* SrWO4 (strontium tungsten oxide) (P2/c): HSE06 calculated energy gap 4.71 eV
* MgNi2Si2, thin film exposing the (100) face, thickness: approx. 11 Å, indexing: ordered cell, substitution: Sc for outermost Mg: r2SCAN workfunction 4.59 eV
* Pt2Al (Pnma), Pd dopant on a Pt site (site 2 of 2), Pd doping level: 12.5%: r²SCAN+SOC D(E) averaged from about 0.4 eV below to about 0.4 eV above EF 0.352 states/eV per atom
* ordered Mg0.125Zn0.875O (R3m), neutral O vacancy defect (site 2 of 8), 48-atom supercell, elemental reference states: HSE06 formation energy E_f 4.02 eV